Calculated properties

formula  method  minimum interfacial distance [Å]  interfacial dipole [eV]
Fm-3m ScS(100) deposited on Cmce BaB₂Se₆(001)  r2SCAN+rVV10  2.65  -1.72